Simulation summary

c-elemental silicon, N at an interstitial site neighboring substitutional As, charge +1, spin 1/2, about C1 symmetry, nucleus: Si with 4 Si at 2.33 to 2.36 Å, 3.72 Å from the atom with the most spin, the higher in isotropic coupling's size of 2 such; DD-PBE0 on HSE06 geometries (remark: this charge is never the stable one); net spin on the atom (in its Voronoi cell) 0.031 electrons
4H-carborundum, O at an interstitial site neighboring N at an interstitial site, 4H polytype, charge +2, spin 1/2, about Cs symmetry, nucleus: Si with 1 N at 1.68 Å, 1 O at 1.74 Å and 2 C at 1.77 Å, 1.68 Å from the atom with the most spin; r2SCAN on HSE06 geometries; net spin on the atom (in its Voronoi cell) 0.000 electrons